Computed values

HSE06 gives orthorhombic CaAg2GeO4 [I222, orthorhombic] (keeping the SrAg2GeO4 lattice) (remark: doubtful) a calculated lowest direct bandgap of 2.054 eV.

PBE0-1/3 gives orthorhombic ordered CuIn0.25Ga0.25Al0.5S2 [Amm2, orthorhombic] (+2% [100] uniaxial strain) a calculated lowest direct bandgap of 3.240 eV.

r²SCAN predicts that LaAg5Se4 [C2/m] (+1.6% biaxial strain in the (100) plane) (remark: doubtful: the gap is so narrow that the bands may be crossed or inverted) has a calculated lowest direct bandgap of 0.132 eV.

GW (G₀W₀@r²SCAN) gives TiSb2O6F2 [P-3m1] a calculated lowest direct bandgap of 3.633 eV.

PBEsol gives triclinic SrSbS4 [P-1, triclinic] (-1.5% isotropic strain within the (001) plane) a calculated lowest direct bandgap of 0.827 eV.

B3PW91 predicts that SnBi4S7 [Cm] (-4.5% uniaxial strain along [100]) has a calculated lowest direct bandgap of 1.181 eV.

r²SCAN+D3(BJ) gives triclinic C7H5NS5 [P-1, triclinic] (ε = -1.5% along [100], all other strain components zero) a calculated lowest direct bandgap of 1.269 eV.

mBJ predicts that KYHfTiO6 [F-43m] has a calculated lowest direct bandgap of 3.271 eV.

evGW0@r²SCAN gives triclinic C6H12S2 [P-1, triclinic] (1 GPa) a calculated lowest direct bandgap of 5.173 eV.

LDA predicts that Hf3Zr3S2Se10 [Cm] has a calculated lowest direct bandgap of 0.311 eV.

WC predicts that AgLi2LaBi2 [P-3m1] (on the lattice of NaLi2LaBi2) (remark: doubtful: the gap is so narrow that the bands may be crossed or inverted) has a calculated lowest direct bandgap of 0.479 eV.

HSE06 gives Na2ZrSeO6 [R-3] (-2% biaxial strain in the (0001) plane) a calculated lowest direct bandgap of 4.053 eV, a total energy per atom referenced to zero strain of 9.404 meV per atom and a mean biaxial stress (tension positive) of -6.690 GPa.